Within r²SCAN, ordered In0.5Ga1.5Sb (P-3m1) is found to have a near-Fermi-level density of states (DOS, window half-width ≈ 0.4 eV) of 0.363 states/eV per atom and a Γ-point frequency of the computational cell's topmost phonon branch of 137.6 cm-1.
Within HSE, ordered Ta0.5Nb0.5N (P-62m) is found to have a near-Fermi-level density of states (DOS, window half-width ≈ 0.4 eV) of 0.031 states/eV per atom.
Within GGA-PBEsol, HfHgLaP3 (P21/m) is found to have a near-Fermi-level density of states (DOS, window half-width ≈ 0.4 eV) of 0.250 states/eV per atom.
Within HSE, WMo2Nb (Ama2) is found to have a near-Fermi-level density of states (DOS, window half-width ≈ 0.4 eV) of 0.535 states/eV per atom, a Γ-point frequency of the computational cell's topmost phonon branch of 288.6 cm-1 and an E_mix (ref. Nb3W and Mo3W, both Pm-3n) of -46.98 meV atom⁻¹.
Within HSE, In2Ge2ScGaTe6 (C2) is found to have a near-Fermi-level density of states (DOS, window half-width ≈ 0.4 eV) of 0.241 states/eV per atom.
Within r2SCAN+SOC, HfSi5Mo2Ru4 (I4/mmm) is found to have a near-Fermi-level density of states (DOS, window half-width ≈ 0.4 eV) of 0.478 states/eV per atom.
Within HSE, AuZr4Hf (P4/mmm) is found to have a near-Fermi-level density of states (DOS, window half-width ≈ 0.4 eV) of 0.867 states/eV per atom and a Γ-point frequency of the computational cell's topmost phonon branch of 207.5 cm-1.
Co4NiPd3Si4 (I-42m) was studied in r²SCAN, where its near-Fermi-level density of states (DOS, window half-width ≈ 0.4 eV) equals 0.535 states/eV per atom, its spin polarization around the Fermi energy equals -36.83 % and its largest atomic spin magnetic moment equals 1.406 μB.
Within r²SCAN, Co5Ta3 (Cmmm) is found to have a near-Fermi-level density of states (DOS, window half-width ≈ 0.4 eV) of 0.864 states/eV per atom and a Γ-point frequency of the computational cell's topmost phonon branch of 242.9 cm-1.
Within GGA-PBEsol, Ru2As3Bi (Pm) is found to have a near-Fermi-level density of states (DOS, window half-width ≈ 0.4 eV) of 0.224 states/eV per atom and a Γ-point frequency of the computational cell's topmost phonon branch of 309.4 cm-1.
ZnSn5S3Se3 (R3) (on the lattice of Cd5ZnS3Se3) was studied in r2SCAN+rVV10+SOC, where its near-Fermi-level density of states (DOS, window half-width ≈ 0.4 eV) equals 0.337 states/eV per atom.
V3Si5Ge (C2) was studied in GGA-PBEsol, where its near-Fermi-level density of states (DOS, window half-width ≈ 0.4 eV) equals 0.476 states/eV per atom, its polycrystalline shear modulus in the Voigt-Reuss-Hill approximation equals 150.2 GPa, its Hill-averaged Young's modulus equals 353.0 GPa, its Γ-point frequency of the computational cell's topmost phonon branch equals 424.8 cm-1, its E_mix (ref. VGe2 and VSi2, both P6222) equals 15.30 meV atom⁻¹ and its isotropic Poisson ratio (VRH) equals 0.175.